First-principles data

Within GGA-PBEsol, Nb5Se4 in I4/m, #87 is found to have a resistivity at 300 K of a square wire 8 nm wide of 81.9 μΩ cm. Within GGA-PBEsol, HfPd5 in Cmmm is found to have a resistivity at 300 K of a square wire 8 nm wide of 27.7 μΩ cm. AsIn2S in P4/mmm, #123 was studied in GGA-PBEsol, where its resistivity at 300 K of a square wire 8 nm wide equals 22.5 μΩ cm. Within GGA-PBEsol, MoTc2Ti in Fm-3m, #225 is found to have a resistivity at 300 K of a square wire 8 nm wide of 32.0 μΩ cm.